Q: What does r2SCAN meta-GGA give for CaCoIr2Ga4 [R-3m]?
A: The n(Ga 4p) per atom summed over filled states is 2.3 and the occupied Ga 4p band center relative to the Fermi level is -3.89 eV.

Q: What does r2SCAN meta-GGA give for CaLaIr2Ga [Imm2]?
A: The n(Ga 4s) per atom summed over filled states is 1.3, the occupied Ga 4s band center relative to the Fermi level is -6.94 eV, the n(Ga 4p) per atom summed over filled states is 2.2 and the occupied Ga 4p band center relative to the Fermi level is -3.17 eV.